Ga4Se3S5 (P1), -2.4% biaxial strain in the (001) plane by PET-OMat-S (machine-learned potential) => energy relative to the unstrained cell 2.511 meV/atom, mean in-plane stress, positive in tension -0.421 GPa